First-principles data

Within r2SCAN meta-GGA, Fr5Br4I (Immm) is found to have a mean electron mass of 0.34 electron masses.